Within PET-OMat-S (machine-learned potential), cubic TaCo2Ga in Fm-3m ((001) plane strained biaxially by -3.6%, remaining dimensions unchanged) is found to have a lowest optical-branch frequency at the BZ center (negative for an imaginary mode) of 188.8 cm⁻¹.